tetragonal ordered Cs0.5Rb0.5HCl2 [I422] by WC → bulk modulus 12 GPa
tetragonal LaLuP2 [P4/mmm] by HSE12s → bulk modulus 83 GPa